PET-OMat-S (machine-learned potential) gives SiSn (space group Pm-3m) an energy relative to the P3m1 structure of 341.4 meV/atom.
LDA gives wurtzite cadmium(II) sulfide (space group P63mc) (B4-type starting model) an energy relative to the P3m1 structure of 0.81 meV/atom.